According to rev-vdW-DF2, O in place of one Ta atom 1.2 Å below the Si-terminated TaSi2(10-12) surface (O relaxes off the site) (remark: this method missed its lab check on pure metals; metastable, as the impurity lies lower away from the site) has an energy to replace one tantalum atom with oxygen, using gaseous H2O minus H2 as the source and solid tantalum as the sink of 1.46 eV and a segregation energy E_seg with respect to the same type of site at a depth of 4.2 Å (negative if this site is favoured) of -2.37 eV.
According to RPBE//rev-vdW-DF2, the reaction SiF* → F* + Si* on Si-terminated hexagonal MoSi2(10-11) (remark: not checked against measurements) has a reaction energy with each species adsorbed separately of 0.12 eV.
At the B3LYP-D4/C-PCM with no outer waters level, [Zr(H3SiO4)(OH)4(H2O)]⁻ in aqueous solution (distorted octahedral, singlet, ligand bound by 1 O, protonated at O ×3; ligand, in any protonation state: silicate) shows a largest harmonic wavenumber of 3845 cm-1.
According to r²SCAN+rVV10, one helium atom on suspended monolayer 1H-MoS2 with a single top-side sulfur vacancy (transition-state structure for through-plane transport) has a substrate deformation energy of 1.10 eV, a total magnetic moment μ_tot (spin contribution) of 0.00 μB, a size of the largest atomic moment that opposes the main one (in its PAW sphere) of 0.39 μB and a size of the largest atomic moment (in its PAW sphere) of 0.48 μB.